Calculated properties

Calculations on Ga3Cr4Sc2N3 in C2/c, no. 15 with DFT (r2SCAN) yield a Cr–N nearest-neighbor distance of 2.06 Å, a Sc–N nearest-neighbor distance of 2.18 Å and a Cr–Ga nearest-neighbor distance of 2.63 Å.

With DFT (r2SCAN), we obtain for Ir11Mg6B6 in Pmmm, no. 47 an abs. cross section per particle volume (small sphere in water, 400–700 nm) of 15 μm²/μm³ and an abs. cross section per particle volume (small sphere in water, 700–1350 nm) of 5.7 μm²/μm³.

With DFT (r2SCAN), we obtain for K2TaF7 in P21/c an electric field gradient (EFG) Vzz at tantalum nuclei of 14.1 ×10²¹ V/m², an EFG asymmetry parameter η at the Ta site of 0.48, a magnitude of CQ(Ta) of 1079 MHz and a highest pure quadrupole resonance frequency of tantalum of 226 MHz.

Calculations on U3Pt4 in R-3 with DFT (r2SCAN) yield a magnetisation μ0M of 0.61 T and a P(EF) of 48 %.